Calculated properties

crystal	system	method	remark	result
thermal ALD of NiSi on Ni/Si-terminated NiSi(111) from NiCl2, then Si2Cl6, then H2	doses: 10 Pa for 2 s then 100 Pa for 10 s then 100 Pa for 10 s, with 5 s purges	a mean-field microkinetic model on r2SCAN+rVV10//rev-vdW-DF2 (worse than guessing on published processes)	this model missed its lab check; growth from the precursor alone may be false; self-limited growth, off the film's composition	net Ni growth per cycle at 200 °C 2.0 atoms/nm²; net Si growth per cycle at 200 °C 0.00 atoms/nm²; net Ni growth per cycle at 300 °C 1.7 atoms/nm²; net Si growth per cycle at 300 °C 0.39 atoms/nm²; net Ni growth per cycle at 400 °C 4.0 atoms/nm²; net Si growth per cycle at 400 °C 0.58 atoms/nm²
thermal ALD of Ni2Si on Ni-terminated δ-Ni2Si(100) (axes b < a < c) from Ni(iPr-amd)2, then SiCl4, then H2	doses: 10 Pa for 2 s then 100 Pa for 10 s then 100 Pa for 10 s, with 5 s purges, iPr-amd: N,N'-diisopropylacetamidinate	a mean-field microkinetic model on r2SCAN+rVV10//rev-vdW-DF2 (worse than guessing on published processes)	this model missed its lab check; growth from the precursor alone may be false; the model has no sink for the precursor's carbon, so any that stays limits growth; no growth of Ni2Si; that may be false, as this functional puts deposition too far uphill; not yet steady	net Ni growth per cycle at 100 °C 0.062 atoms/nm²; net Si growth per cycle at 100 °C 0.031 atoms/nm²
thermal atomic layer deposition of NiSi2 on the silicon-terminated (111) surface of NiSi2 from Ni(1,4-diisopropyl-1,4-diazabutadiene)2 followed by Si2H6	doses: 10 Pa for 2 s then 100 Pa for 10 s, with 5 s purges, iPr-dad: 1,4-diisopropyl-1,4-diazabutadiene	a mean-field microkinetic model on RPBE//rev-vdW-DF2 (worse than guessing on published processes)	this model missed its lab check; growth from the precursor alone may be false; the model has no sink for the precursor's carbon, so any that stays limits growth; no growth of NiSi2; that may be false, as this functional puts deposition too far uphill	net Ni growth per cycle at 100 °C 0.00 atoms/nm²; net Si growth per cycle at 100 °C 0.00 atoms/nm²; net Ni growth per cycle at 200 °C 0.00 atoms/nm²; net Si growth per cycle at 200 °C 0.00 atoms/nm²; net Ni growth per cycle at 300 °C 0.00 atoms/nm²; net Si growth per cycle at 300 °C 0.00 atoms/nm²